calcite CaCO3 (space group R-3c), at 6 GPa / r2SCAN / calculated smallest direct gap: 5.875 eV
GeSiC2 (space group R3m) / LDA / calculated smallest direct gap: 1.250 eV
Ga5AlAs6 (space group P3m1, trigonal), +2.4% biaxial strain in the (0001) plane / GLLB-SC / calculated smallest direct gap: 0.627 eV
Pb2HfTiO6 (space group I4/m), +1.6% biaxial strain in the (001) plane / PBE / calculated smallest direct gap: 2.309 eV
Li2PtH4 (space group I4/mmm) / PBE / calculated smallest direct gap: 2.167 eV
Sc4InN5 (space group Immm), +2.4% uniaxial strain along [001] / PBE0 / calculated smallest direct gap: 2.513 eV
PbZnF4 (space group Cmc21, orthorhombic) / r²SCAN+rVV10 / calculated smallest direct gap: 5.399 eV
Pb2ZrTiO6 (space group I4/m) / LDA / calculated smallest direct gap: 2.207 eV
Y2Se3 (space group R-3m, rhombohedral), on the lattice of Bi2Se3 / r²SCAN+rVV10 / calculated smallest direct gap: 2.549 eV
ScInO3 (space group R32) / PBE0 / calculated smallest direct gap: 5.447 eV
marcasite-type FeSe2, +1.2% uniaxial strain along [010] / HSE06 (remark: doubtful) / calculated smallest direct gap: 2.072 eV
In2GaAl3P2N4 (space group P1, triclinic), +3.6% biaxial strain in the (001) plane / HSE06@PBE / calculated smallest direct gap: 1.780 eV